Task: estimate the r2SCAN+rVV10 result for a (11-20) slab of hexagonal BaPdO3 in #186 (8.5 Å thin film).
Answer: ionization potential 5.19 eV

Q: What does HISS give for a (11-20) slab of hexagonal HCoOCl in #186 (8.2 Å thin film)?
A: The ionization potential is 8.37 eV.

Q: What does r2SCAN+D3(BJ)-ATM give for the (001) surface of BaH4O2Br2 in C2/c (3.8 Å film)?
A: The ionization potential is 6.52 eV.

Q: What does PBEsol give for a (110) slab of cubic RbNa2Bi in #225 (11.3 Å thin film)?
A: The ionization potential is 2.74 eV.

Task: estimate the PBEsol result for a (110) slab of cubic NaTl2AlF6 in #225 (5.9 Å thin film).
Answer: ionization potential 6.88 eV

Task: estimate the HISS result for the (11-20) surface of Ir2InO6 in P-31m (5.1 Å film) (remark: doubtful: this k-mesh is coarse for a metal).
Answer: ionization potential 6.65 eV

Task: estimate the PBEsol result for nitrogen replacing oxygen (site 2 of 2) in a sheet of MoO2Cl2 (molybdenum dichloride dioxide) (1-in-8 replacement).
Answer: ionization potential 7.55 eV

Task: estimate the r2SCAN+rVV10 result for a (11-20) slab of rhombohedral SrNiH6 in #166 (11.6 Å thin film).
Answer: ionization potential 5.82 eV

Task: estimate the PBEsol result for a (10-11) slab of rhombohedral YScO3 (yttrium scandate) in #148 (9.1 Å thin film).
Answer: ionization potential 4.56 eV

Task: estimate the HSE06 result for a (110) slab of tetragonal BeCdSe2 in #122 (4.0 Å thin film).
Answer: ionization potential 6.79 eV

Task: estimate the HSE06+D3(BJ) result for a freestanding sheet of monoclinic Hf2VSnS8 in #10 (number of layers: 1).
Answer: ionization potential 6.88 eV

Task: estimate the HSE06 result for a (010) slab of arsenopyrite-type FeAsTe (9.1 Å thin film).
Answer: ionization potential 5.51 eV

Task: estimate the r2SCAN+rVV10 result for a (001) slab of orthorhombic MgNb2S4 in #58 (6.7 Å thin film).
Answer: ionization potential 4.21 eV

Task: estimate the r²SCAN result for a (100) slab of tetragonal In2Ga3As4Sb in #119 (4.2 Å thin film).
Answer: ionization potential 4.72 eV

Task: estimate the LDA result for the (001) surface of TlCl in Fm-3m (9.5 Å film).
Answer: ionization potential 5.82 eV

Q: What does TPSS give for a freestanding sheet of monoclinic Pb2HgO2Cl2 in #12 (layer count 2)?
A: The ionization potential is 5.89 eV.